Compound	Symmetry	Theory	Result
BaRhAg2	R-3m	MACE-MPA-0 (machine-learned potential)	Voigt–Reuss–Hill shear modulus 14.63 GPa; Hill Young's modulus EH 39.88 GPa; elastic stiffness constant C11 115.9 GPa; elastic stiffness constant C12 46.20 GPa; elastic stiffness constant C13 17.41 GPa; elastic stiffness constant C33 68.52 GPa
LiCu2SbS4	I-42m	r2SCAN+D4	directionally averaged hole effective mass (harmonic mean) 0.359 m0; ΔH_mix relative to Cu3SbS4 (I-42m) and Li3SbS4 (I-42m) 5.345 meV/atom